Calculated properties

PET-OMAD-S (machine-learned potential) predicts that In₂NSb (P4̄m2, #115) (remark: doubtful: the cell and its end members may not have kept one structure) has an energy of mixing from InSb and InN in the F-43m structure of 274.5 meV/atom.